First-principles data

| Compound | Symmetry | System | Theory | Remark | Result |
|---|---|---|---|---|---|
| Cd2CuInS4 | I-42m, no. 121 | - | r²SCAN | - | Fröhlich polaron constant α of conduction electrons 0.292; electron polaron binding energy Ep 10 meV; electron-polaron mass m_pol 0.12 m_0; Fröhlich coupling constant α for holes 0.850; binding energy of the hole polaron 30 meV; effective LO phonon energy ħω_LO 35 meV |
| AgInS2 | R-3m, no. 166 | conduction electrons | r2SCAN+SOC | The undoped crystal's own electrons and holes change the coefficient by 10 μV/K or more up to 10¹⁹ per cm³ at 600 K and up to 10²⁰ at 900 K, and the second set's often at heavier doping and lower temperature too. Those values hang on the gap, and on giving electrons and holes the same relaxation time. r2SCAN usually makes a gap too narrow. HSE06 gives these bands a gap of 0.90 eV | Seebeck coefficient S at T = 300 K and doping concentration 1e+18 cm⁻³ -481 uV/K; Seebeck coefficient S at T = 300 K and doping concentration 1e+19 cm⁻³ -286 uV/K; Seebeck coefficient S at T = 300 K and doping concentration 1e+20 cm⁻³ -106 uV/K; Seebeck coefficient S at T = 300 K and doping concentration 1e+21 cm⁻³ -21 uV/K |
| O6Ta2Zn | Pbcn, no. 60 | - | r²SCAN | - | ΔE_hull 0.0 meV/atom; cohesive energy (E_coh) 6.62 eV/atom; volumetric mass density 8.53 g cm⁻³; spin-orbit-corrected formation energy per atom -2.790 eV/atom |
| B5Ba2LiO10 | P21/m, no. 11 | - | r²SCAN | - | ε_inf 2.81; lattice contribution to the permittivity ε_latt 5.48; index of refraction (n) 1.68; birefringence Δn 0.035; reflectance R (hν < Eg) 0.064; electronic polarizability αe 18.8 Å³ per formula unit |
| CdSTe4Zn4 | Imm2, no. 44 | - | r2SCAN+rVV10 | - | E_form -0.59 eV/atom |
| AgScSe2 | P-3m1, no. 164 | - | r²SCAN | - | maximum phonon frequency 298 cm⁻¹; highest longitudinal-optic mode frequency at the Brillouin zone centre 297 cm⁻¹; mean phonon frequency 130 cm⁻¹; Debye characteristic temperature from the first moment of the phonon spectrum 250 K; largest gap in the phonon spectrum 0 cm⁻¹; zero-point vibrational energy (ZPVE) 24.2 meV/atom |
| BaAg2SiTe3Se | P1 | - | r2SCAN+SOC | The undoped crystal's own electrons and holes change the coefficient by 10 μV/K or more up to 10¹⁹ per cm³ at 600 K and up to 10¹⁹ at 900 K, and the second set's often at heavier doping and lower temperature too. Those values hang on the gap, and on giving electrons and holes the same relaxation time. r2SCAN usually makes a gap too narrow. HSE06 gives these bands a gap of 0.55 eV | σ/τ (no doping, third principal direction, T = 300 K) 0.011 ×10¹⁸ per Ω m s; σ/τ (no doping, third principal direction, T = 600 K) 0.24 ×10¹⁸ per Ω m s; σ/τ (no doping, third principal direction, T = 900 K) 0.83 ×10¹⁸ per Ω m s |
| Se8Sn3Te | R-3m, no. 166 | at T = 600 K | r2SCAN+rVV10 | - | median heat-carrier speed in the most thermally conductive direction 1.7 km/s; median lifetime of phonons carrying heat along the best-conducting direction 8.0 ps |